DFT-LDA gives InSbSe₂ (space group R-3m, rhombohedral) a B0 of 47 GPa. PET-OMat-S (machine-learned potential) predicts that Ag₄CuIn₃ (space group P3m1, trigonal) has a B0 of 63 GPa. PET-MAD-S 1.6 (machine-learned potential) gives B₆MgNb₂ (space group P6/mmm, hexagonal) a B0 of 188 GPa. PET-OMat-S (machine-learned potential) predicts that NiPtSi₂Zr₂ (space group R3m, rhombohedral) has a B0 of 135 GPa. GGA-PBEsol predicts that PdNiAuIn (space group Pmmm) has a B0 of 169 GPa. PET-OMat-S (machine-learned potential) gives ordered Mg₀.₂₅Cd₀.₇₅ZrBi (space group Amm2, orthorhombic) a B0 of 55 GPa. HSE gives Al₅NiTaTi (space group P4/mmm, tetragonal) (remark: doubtful) a B0 of 120 GPa. Stillinger-Weber (force field) predicts that ordered Cd₀.₂Hg₀.₈Se₀.₂Te₀.₈ (space group Imm2, orthorhombic) has a B0 of 44 GPa. Stillinger-Weber (force field) predicts that ordered Hg₀.₂Cd₀.₈Te (space group R3m, rhombohedral) has a B0 of 43 GPa. DFT-LDA predicts that Si (space group Pm-3m) has a B0 of 102 GPa. Experiment gives Si (diamond, Fd-3m) a bulk modulus of 97.7 GPa (0 K). r²SCAN predicts that ordered GaAs₀.₂Sb₀.₈ (space group I-4, tetragonal) has a B0 of 57 GPa. GGA-PBEsol predicts that Ag₄NpO₅ (space group I4/m, tetragonal) has a B0 of 92 GPa. SevenNet-l3i5 (machine-learned potential) gives Ag2CuGeSe4 (space group I-4) a B0 of 50 GPa. GGA-PBEsol gives GeLi₂Se₄Sr (space group I-42m, tetragonal) a B0 of 37 GPa. PET-OMAD-S (machine-learned potential) gives PSSb₂Sc₄ (space group P4/mmm, tetragonal) a B0 of 84 GPa. MACE-MPA-0 (machine-learned potential) predicts that ordered GeS₀.₂₅Te₀.₇₅ (space group R3m, rhombohedral) has a B0 of 33 GPa. EAM (force field) predicts that AgAlCoCu (space group Pmmm, orthorhombic) (remark: doubtful: it relaxed to a cell whose proportions differ from the given one's by over 8%) has a B0 of 129 GPa. PET-OMAD-S (machine-learned potential) predicts that CuRu₃Ti₄ (space group Fmmm, orthorhombic) has a B0 of 185 GPa. PET-OMat-S (machine-learned potential) gives CdNi₃ (space group I4/mmm, tetragonal) (at the lattice parameters of Ni₃Ga) a B0 of 275 GPa. SevenNet-l3i5 (machine-learned potential) gives La₂Se₇Zr₂ (space group Fd-3m, cubic) a B0 of 67 GPa. HSE predicts that Cu3Au-type HfPt₃ has a B0 of 251 GPa. PET-MAD-S 1.6 (machine-learned potential) predicts that ScInCS (space group P2/m) has a B0 of 118 GPa. HSE predicts that NiPt₂Sc (space group I4/mmm, tetragonal) (remark: doubtful) has a B0 of 179 GPa. PET-OMat-S (machine-learned potential) predicts that Co₃CuW₂ (space group R-3m, rhombohedral) has a B0 of 236 GPa. r²SCAN predicts that gamma-MoNi₃ has a B0 of 255 GPa. GGA-PBEsol gives CuPdV₂ (space group P4/mmm, tetragonal) a B0 of 206 GPa. r²SCAN+rVV10 predicts that CuTaTe₅ (space group Cmcm, orthorhombic) has a B0 of 30 GPa. SevenNet-0 (machine-learned potential) predicts that Lu₃NZn (space group P4/mmm, tetragonal) has a B0 of 84 GPa. GGA-PBEsol gives BrO₆SrTl (space group P312, trigonal) a B0 of 83 GPa. DFT-LDA predicts that CdHgS₃Zn (space group P3m1, trigonal) has a B0 of 80 GPa. GGA-PBEsol predicts that ordered ReCoPdGa₀.₅Al₀.₅ (space group P-4m2, tetragonal) has a B0 of 232 GPa. HSE12 gives CrTa₂ (space group I4/mmm, tetragonal) a B0 of 217 GPa.